According to r2SCAN+rVV10, polar orthorhombic ZrO₂ (space group Pca2_1) with 6.25% of the cations replaced by Mg and 12.5% by Ta (stress-free boundary conditions, one quasirandom Zr₂₆Ta₄Mg₂O₆₄ simulation cell, whole-cell polarization switching that swaps polar and spacer layers) (remark: not checked against measurements) has an energy of the reversed state relative to the start, with the dopants left in place of 0.3 meV per formula unit and a spontaneous polarization (half the charge switched along c) of 52.3 μC/cm².

According to DFT-LDA, polar orthorhombic HfO₂ (space group Pca2_1) with 12.5% of the cations replaced by Sc and 6.25% by Mo (stress-free boundary conditions, one quasirandom Hf₂₆Sc₄Mo₂O₆₄ simulation cell, whole-cell polarization switching that swaps polar and spacer layers) (remark: not checked against measurements) has an energy of the reversed state relative to the start, with the dopants left in place of 0.4 meV per formula unit and a spontaneous polarization (half the charge switched along c) of 55.0 μC/cm².

At the DFT-LDA level, polar orthorhombic (Pca21) Hf₀.₅Zr₀.₅O₂ with Ba on 3.12% of the cation sites and compensating vacancies on 1.56% of the O sites ((111) film, +3% biaxial strain, Zr₁₆Hf₁₅BaO₆₃ SQS cell, homogeneous polarization switching with polar and spacer layers interchanged) (remark: not checked against measurements) shows an energy of the reversed state relative to the start, with the dopants left in place of 11.9 meV per formula unit and a spontaneous polarization (half the charge switched along c) of 44.7 μC/cm².